r²SCAN gives monoclinic C₃N₄Zr₈ in C2/m an E_f of -1.5 eV/atom.
r2SCAN+U gives cubic Ni₂O₇Sc₂ in Fd-3m a mean Bader atomic volume of nickel of 6.7 Å^3, a mean Bader atomic volume of scandium of 8.2 Å^3 and a mean Bader atomic volume of oxygen of 10.8 Å^3.
r²SCAN predicts that monoclinic MnPt₃Rh₂ in C2/c has an electron occupation of the 3d subshell per manganese atom of 5.5, a centre of gravity of the occupied Mn 3d states with respect to the Fermi energy of -2.95 eV, an electron occupation of the 4d subshell per rhodium atom of 8.2, a centre of gravity of the occupied Rh 4d states with respect to the Fermi energy of -2.72 eV, an electron occupation of the 5d subshell per platinum atom of 8.9 and a centre of gravity of the occupied Pt 5d states with respect to the Fermi energy of -3.64 eV.
r²SCAN predicts that 6H-BaO₃Tc in P6₃/mmc has a me* in the ab plane of 5.1 m₀ and a c-axis electron effective mass of 0.99 m₀.